Computed values

* carbon dioxide-III: LMBJ computed band gap 10.17 eV
* Sn3Se2Te (space group P-3m1): LDA (VWN) computed band gap 0.00 eV
* CoNi2Cu3Al6 (space group Pm), +1.5% biaxial strain in the (001) plane: PBEsol computed band gap 0.00 eV
* TiRhAgAl (space group I-4m2): HSE12s computed band gap 0.00 eV
* KTlAu2I4 (space group I222), -3.6% biaxial strain in the (010) plane: HSE06 computed band gap 3.52 eV
* Cu2MnSiSSe3 (space group Cm), lattice parameters set to Cu2CdSiSSe3 values: TPSS computed band gap 0.67 eV
* FeRh4ZnSn2 (space group P4/mmm): HSE12 (remark: not the ground state) computed band gap 0.00 eV
* LiBaSbICl5 (space group P1): LDA computed band gap 2.84 eV
* Rb2CdGeTe4 (space group I-42m): CAM-B3LYP computed band gap 4.02 eV
* Bi2Sb2SeTe5 (space group Cm), shear strain of +3% between the [100] and [010] directions: LDA computed band gap 0.20 eV
* Hf4Zr2FeAs2 (space group Amm2), -3% uniaxial strain along [010], other dimensions held: HSE12 computed band gap 0.00 eV
* Cd3Zn5S4Se4 (space group P3m1): AM05 computed band gap 0.89 eV
* PbTe (space group P63mc): LC-ωPBE (remark: doubtful) computed band gap 3.61 eV; vs experiment: PbTe (phase not stated): band gap 0.29 eV (300 K, thermal band gap)
* KNbSe2 (space group P63/mmc): GW (G₀W₀@PBEsol) computed band gap 1.00 eV
* MgTiPd2 (space group Cmmm): TM computed band gap 0.00 eV
* TiPdTe4 (space group Cm): rev-vdW-DF2 computed band gap 0.00 eV
* Ti2AlC MAX phase, +4.5% isotropic strain within the (10-10) plane: PBEsol+DMFT computed band gap 0.00 eV; vs experiment: unstrained Ti2AlC (MAX phase, P63/mmc): band gap 0 eV (a metal, no gap)
* WSi (space group P213), +1.5% axial strain in the [111] direction: rMGGAC computed band gap 0.00 eV
* ZrTiVS6 (space group Cm), lattice parameters set to ZrTiVSe6 values: HSE06+D3(BJ) computed band gap 0.72 eV
* C7H10Se5 (space group P1): HSE06 computed band gap 2.36 eV
* Ti2PSb (space group P63/mmc), -2% uniaxial strain along [11-20]: PBEsol+DMFT computed band gap 0.00 eV
* GdLu5N6 (space group C2/m): HSEsol computed band gap 0.50 eV
* stannous oxide (space group Pmn21), -1% isotropic strain within the (100) plane: HSE06+D3(BJ) computed band gap 1.77 eV; vs experiment: unstrained SnO (P4/nmm): band gap 0.7 eV (indirect, approximate)
* PdS2O5 (space group C2/c), +2.4% isotropic strain within the (010) plane: evGW0@r2SCAN computed band gap 3.41 eV